Calculated properties

Crystal; System; Functional; Remark; net GPC (Ru, 100 °C) [atoms/nm²]
plasma-free ALD of Ru onto Ru(0001) from (η6-C6H5C2H5)Ru(η4-1,3-C6H8), CH₃CH₂I and H₂, dosed in that order; doses: 10 Pa for 2 s then 100 Pa for 10 s then 100 Pa for 10 s, with 5 s purges, PhEt: ethylbenzene, chd: 1,3-cyclohexadiene; a mean-field microkinetic model on optB88-vdW//rev-vdW-DF2 (worse than guessing on published processes); "this model missed its lab check; the model has no sink for the precursor's carbon, so any that stays limits growth; no growth of Ru, with solid C favoured; that may be false, as this functional puts deposition too far uphill"; 0.014